| Formula | Space group | Functional | Energy of formation [eV per atom] |
|---|---|---|---|
| Zn2NH2F3 | Cmcm | HSE06 | -1.54 |
| SnZn2SiAs4 | I-42m | r2SCAN+rVV10 | -0.24 |